Simulation summary

1. rutile SnO2, clean (110) surface, ordered monolayer of the carboxylic acid C12H22O2 (R-COOH → RCOO* + H*, R = undec-10-enyl, H* on a surface anion): r²SCAN+rVV10 on rev-vdW-DF2 geometries (remark: not checked against measurements; sensitive to the slab's thickness; a small difference, which magnifies errors; at one density or more, not every molecule is bonded to the surface; at one density or more, protons moved, so the layer isn't quite the equation's product) ΔE_rxn per additional molecule for a coverage change from 3.11 to 4.66 nm⁻² (exothermic if negative) -1.8 eV
2. 4H-SiC in P63mc, Ge on Si's site next to a vacancy of C, on the hexagonal site of Si and the quasi-cubic site of C, net spin 1 μB at charge +1 and 0 μB at charge 0: HISS (remark: a lower electronic state was found; such values missed their lab check) reorganisation energy λ for q = +1, starting at the q = 0 equilibrium geometry 0.77 eV, HR factor, q = +1, starting at the q = 0 geometry 20, effective phonon energy at charge +1, +1/0 configuration coordinate 36 meV, reorganisation energy λ for q = 0, starting at the q = +1 equilibrium geometry 0.71 eV, HR factor, q = 0, starting at the q = +1 geometry 17, effective phonon energy at charge 0, +1/0 configuration coordinate 38 meV
3. reactant complex of the gas-phase reaction Ru(C2H5)Cp(CO)2 + Si(OH)2(OSiH3)2 → Ru(OSi(OH)(OSiH3)2)Cp(CO)2 + C2H6, singlet; second reactant: a molecular model of a geminal silanol; surface modeled: silica: ωB97M-V//ωB97X-D3(BJ) (remark: not checked against measurements) enthalpy change from the free reactants at 298 K -25.9 kJ mol⁻¹
4. vitreous ZrSiO₄, reaction Zr-O + NH3 → Zr-NH2 + H-O of one molecule with one Zr-O bond, at one 2.24 Å bond picked as typical, with the attacked Zr bonded to 6 O, and the leaving O to 1 Si and 2 Zr at angles of 106° and 129° to the bond: rev-vdW-DF2 on r²SCAN+rVV10 geometries (remark: the same calculation in r2SCAN+rVV10 missed its lab check on reaction energies; a learned potential made the glass; other bonds change too; the search is unsure in glasses with a metal; the attacked bond doesn't fully break) ΔEr with respect to the isolated gas molecule and the empty glass host (exothermic if < 0) 1.22 eV
5. cubic copper (Cu) in #225, randomly distributed substitutional Br on Cu sites, concentration of 5.8 per 100 host sites, no thermal vibrations, isotropic average: r²SCAN + Kubo-Greenwood on PBEsol geometries residual electrical resistivity 51.6 μΩ-cm, concentration-normalised residual resistivity of the defects 8.9 μΩ cm per % of sites
6. Co substituting for Sc at the Σ3 (112)[1-10] symmetric tilt grain boundary of L1₂ Al3Sc, solute coverage of 1.22 nm⁻²: PBEsol + Landauer transport (remark: the same calculation in r2SCAN missed its lab check on pure metals' clean boundaries; what a magnetic solute adds depends strongly on the functional; the functionals differ on the solute's moment; may not be converged; its magnetic state is unsure) specific resistance, ↑ spin channel only 3.89 fΩ m², spin-down specific resistance 3.89 fΩ m²
7. a-Al2O3-coated a-InGaZn4O7, O atom (bonded to 3 Al at 1.88 to 1.95 Å and 1 Zn at 2.22 Å; 5.1 Å from the defect's centre; 0.6 Å into the amorphous Al2O3 from the interface) at an O vacancy (charge 0; 1.0 Å into the amorphous InGaZn4O7 from the interface) in a stack: HSE06 ΔSCF (remark: atoms' shifts narrowly missed their lab check; one small model of the interface; includes a wider rearrangement of the stack; atoms move off their sites) ΔEB(O 1s) relative to the same atom in the defect-free system 1.36 eV
8. β-gallium(III) oxide, Mg_{Ga}–In_{Ga}, charge +1, spin 1, on the Ga site with 6 O at a mean 2.00 Å and the Ga site with 6 O at a mean 2.00 Å, about C1 symmetry, nucleus: In with 6 O at 2.07 to 2.20 Å, part of the defect, 3.66 Å from the atom with the most spin: DD-PBE0 on HSE06 geometries (remark: the isotropic part lacks core polarization) isotropic hyperfine coupling constant a_iso for ¹¹⁵In -3.15 MHz, anisotropic ¹¹⁵In hyperfine interaction constant b (A∥ = a + 2b) 0.29 MHz
9. Zn2SnO4 (P4122) with Ta on 25% of the Sn sites (3.1×10²¹ cm⁻³), periodic array of neutral dopants, at the undoped r2SCAN lattice, no spin-orbit coupling: r2SCAN (remark: not checked against measurements) calculated host bandgap before doping 2.006 eV
10. a Si dangling bond (backed by two C and one O) near the interface of SiO2 on 3C-SiC(001), 0.8 Å into the 3C-SiC from interface 1, total charge 0, reaction: Si• + H2O → Si-OH + H: r²SCAN+rVV10 (remark: one path at one site in one model; the bonds that change differ from those named; not checked against measurements) energy change from the isolated neutral dangling bond and gaseous H2O to the initial state -0.54 eV
11. Ge-Ge bond scission of the Ge model cluster GeH(OH)2-GeH3 by F⁻ in the presence of NH4⁺ in water, 3 extra explicit H2O, [preassociated etchant] = 1 M, associative alternative to the lowest-energy path found: r²SCAN-D4/SMD//B3LYP-D4 (remark: this method missed its lab check; ωB97M-V's barriers for Ge and SiGe are far above those from measured etch rates) ΔG‡(25 °C, largest rise from reactants or any earlier minimum) 113.1 kJ mol⁻¹
12. H loss from CH3CH(CH2)CH3* to give CH3C(CH2)CH3* and H* on the Al-terminated (110) facet of Al3Ta already carrying 17.2 Al adatoms per nm², periodic surface cell of 1.4 square nanometres: harmonic transition-state theory on RPBE//rev-vdW-DF2 log10(k_rev/s⁻¹) at 300 °C, per site at unit coverages 10.2
13. alpha-Al2O3 in R-3c, Cl on O's site next to interstitial O, charge 0, spin 1/2, about C1 symmetry, nucleus: O with 4 Al at 1.78 to 2.03 Å, 2.2 Å from the atom with the most spin: HSE06 (remark: this charge is never the stable one) Np↑ − Np↓ in the atom's PAW sphere 0.027 electrons
14. amorphous indium gallium zinc oxide with an atomic ratio of In:Ga:Zn = 1:4:1, Ga atom (bonded to 4 O; 3.20 Å from the defect) at an O vacancy holding one H (charge +1; as H on metal; the missing O was bonded to 1 In and 2 Ga; nearest metals Ga at 1.8 Å, Ga at 1.9 Å, In at 2.4 Å, Ga at 3.2 Å and Ga at 3.5 Å): r2SCAN (remark: not checked against measurements; a learned potential made the glass; without the cell's charged background, about 0.2 eV higher per unit of positive charge; with the core hole its sign may differ) initial-state chemical shift of the Ga 1s binding energy from its mean in the defect-free film 0.34 eV, initial-state Ga 1s core-level shift (CLS) from the same atom's binding energy in the pristine structure 0.18 eV
15. clean AlN(10-10), surface Al atom (bonded to 3 N, and to F of the adsorbate; 0.1 Å above the adsorbate-free surface's top heavy atom) beside reacted hexafluoroacetylacetone (enol) (split into C5H2F5O2 (on Al and N) and F (on Al)), at a coverage of 1.08/nm²: PBEsol ΔSCF on r²SCAN+rVV10 geometries (remark: its lab check passed, but had no case like this; its calibration, in a metal, may not carry over; other products may be lower) binding energy Eb of the aluminum 2p3/2 level with respect to the vacuum level of the surface without adsorbates (calibrated to one measured line) 77.41 eV
16. α-cristobalite SiO2(101) surface with 4.9 single silanol groups per nm², band of the O-H stretch of weakly hydrogen-bonded OH bonded to Si (one mode per cell) at the reacting site before the step O-MoOCl3* + H2S → O-MoOCl2(SH)* + HCl (earlier: MoOCl4 binds at O-H and loses Cl as HCl), slab model with a cell area of 1.6 nm²: PBEsol (remark: not checked against measurements) IR intensity per cell with the field normal to the surface 50 km/mol